Computed values

| compound | space group | case | theory | result |
|---|---|---|---|---|
| Hf3Si4Ta3 | Amm2 | at the lattice parameters of Ti3Ta3Si4 | r2SCAN meta-GGA | average DOS within approximately ±0.2 eV of the Fermi level 0.259 states/eV per atom |
| Ni2Pd7SbSn2 | P-3m1 | pressure: 12 GPa | DFT (PBEsol) | atomic volume 14.3 Å³/atom |